Simulation summary

[optB86b-vdW on r2SCAN geometries] RuTi (space group Pm-3m, No. 221), Zr substituting for Ti, chemical-potential range limited by precipitation of the pure elements or by vacancies forming spontaneously, without other compounds as competing phases (remark: not checked against measurements): heat of solution of bulk zirconium at the Ru-rich limit = -0.97 eV, heat of solution of bulk zirconium at the Ti-rich limit = 0.56 eV
[r2SCAN molecular dynamics] (110)-oriented Si slab with one Si-H bond per top atom, to which 1.6 HF per nm² is then added, recoil ejection of H from the surface, single recoil event of 4.434 eV, H knocked outward at 0° to the surface normal, starting 0.71 Å below the highest atom, 1 H-Si bond to the substrate, 1.25 nm² supercell at 0 K: rise in potential energy 1.88 fs into the simulation = 0.42 eV, rise in potential energy 3.95 fs into the simulation = 1.55 eV, rise in potential energy 6.54 fs into the simulation = 2.78 eV, rise in potential energy 10.15 fs into the simulation = 3.43 eV, rise in potential energy 14.98 fs into the simulation = 3.72 eV, rise in potential energy 22.2 fs into the simulation = 3.94 eV